DFT results

Crystal; System; Theory; Remark; Shortest adsorbate-to-substrate Ir–Al bond distance [Å]; Shortest bond from adsorbate Ir to surface Ir [Å]; Shortest adsorbate-to-substrate C–Ir bond distance [Å]; Shortest adsorbate-to-substrate Cl–Al bond distance [Å]; Shortest adsorbate-to-substrate Cl–Ir bond distance [Å]; Maximum Ir-C bond length within the adsorbate [Å]
IrCl(CO)3 adsorbed on Al/Ir-terminated IrAl(110) precovered with 2.0 CH3CH(CH2)CH3 per nm²; 1.02 nm² cell; rev-vdW-DF2; "a bond is so stretched that an adsorbate may be little more than its pieces; an adsorbed state may be short-lived; it may split as it lands"; 2.56; 2.81; 2.04; 2.48; 2.51; 2.02